the reaction CH3Cl* → CH3* + Cl* on Ru(0001) | optB88-vdW//rev-vdW-DF2 (remark: not checked against measurements) | reaction energy (each species adsorbed separately): -1.80 eV